DFT results

| formula | case | theory | remark | EB(O 1s) (adsorbate-free surface E_vac = 0, calibrated to one experimental line) [eV] | O 1s binding energy shift relative to the substrate peak [eV] | initial-state contribution to the substrate-referenced oxygen 1s binding-energy shift [eV] | O 1s XPS shift due to final-state effects, measured from the substrate's own peak [eV] |
|---|---|---|---|---|---|---|---|
| OH-terminated m-HfO2(001) (7.6 bridging OH nm⁻²) | surface O atom (bonded to 2 Hf, and to Si of the adsorbate; 0.7 Å below the adsorbate-free surface's top heavy atom; one of 2 alike) beside the adsorbed product of the step O-H* + Si2Cl6 → O-Si(SiCl3)Cl2* + HCl (SiCl3 = trichlorosilyl), 0.95 nm⁻² coverage | r²SCAN ΔSCF on r²SCAN+rVV10 geometries | its lab check passed, but had no case like this; the product may have lower forms | 535.54 | 0.24 | -0.17 | 0.41 |